SrV2O5 (Pmmn) by Boltzmann equation in r²SCAN+U (remark: without scattering by spins) -> κL,max/κL,min at room temperature from the r²SCAN+U phonon BTE 2.19, r2SCAN+U BTE phonon thermal conductivity κph in the direction of poorest heat conduction at room temperature 4.57 W/(m K), average lattice thermal conductivity at room temperature (r2SCAN+U) 7.20 W/(m K)